Simulation summary

Calculations on Zr2NbV2Re (C2/m) (-1.5% biaxial strain in the (010) plane) with DFT (PBEsol) yield a V/N of 16.9 Å3/atom. With PBE+D3(BJ), we obtain for GaInP2 (P3m1) a V/N of 23.3 Å3/atom.